Ru(0001) with a (2×2) overlayer of 0.25 ML O in hcp hollow sites, reaction Ru(EtCp)2 → C14H17Ru* + H* (by C-H scission, on the surface's metal atoms; Ru(EtCp)2 = bis(ethylcyclopentadienyl)ruthenium), 1.01 nm² cell / optB88-vdW//r2SCAN+rVV10 (remark: not checked against measurements) / reaction energy from the separated reactants to the adsorbed products, with the surface annealed -1.24 eV